DFT results

TiVO4 (Cm), -1.2% biaxial strain in the (010) plane
functional: PBEsol+U
magnetic moment per atom: 0.2 Bohr magnetons per atom